Calculated properties

ordered HgSe0.8Te0.2 (I-4m2, #119) by r²SCAN (remark: doubtful: it includes the strain energy of another functional's geometry) → ΔEf -0.22 eV/atom
Ta2V3CN4 (I4/mmm, #139) by r²SCAN (remark: doubtful: it includes the strain energy of another functional's geometry) → ΔEf -0.99 eV/atom
La3Pt2 (R-3, #148) by LAK (remark: doubtful: it includes the strain energy of another functional's geometry) → ΔEf -1.11 eV/atom
ZrTaTi2Si4 (Pmmm, #47) by GGA-PBEsol → ΔEf -0.53 eV/atom
TaCu2Al (P4mm) by GGA-PBE → ΔEf -0.13 eV/atom
B19′ NiTi by SCAN (remark: doubtful: it includes the strain energy of another functional's geometry) → ΔEf -0.48 eV/atom [experimental value: NiTi (phase not stated): formation enthalpy -66.53 kJ/mol (298 K)]
Na2Cd3Se4 (P-43m, #215) by PET-OMat-S (machine-learned potential) → ΔEf -0.73 eV/atom
ordered LiNb0.5Ta0.5O3 (R-3, #148), R-3 ordered phase, 100% dissimilar pairs by GGA-PBE → ΔEf -2.64 eV/atom
GaC2N (P2221, #17) by rSCAN (remark: doubtful: it includes the strain energy of another functional's geometry) → ΔEf 0.67 eV/atom
Ba2BiNbO6 (Amm2, #38) by GGA-PBE → ΔEf -2.39 eV/atom
CaH2 (P42/mnm, #136) by GGA-PBE → ΔEf -0.45 eV/atom [experimental value: CaH2 (Pnma): formation enthalpy -189 kJ/mol (298.15 K)]
WPtSi (Amm2, #38) by GGA-PBE → ΔEf 0.02 eV/atom
MoWCO (P3m1, #156) by GGA-PBE → ΔEf -0.28 eV/atom
Y3ScSi6N8O6 (Cm) by GGA-PBEsol → ΔEf -2.19 eV/atom
HfMo2N3 (C2/m, #12) by r2SCAN+rVV10 (remark: doubtful: it includes the strain energy of another functional's geometry) → ΔEf -0.96 eV/atom
MgInGe (F-43m, #216) by GGA-PBEsol → ΔEf 0.00 eV/atom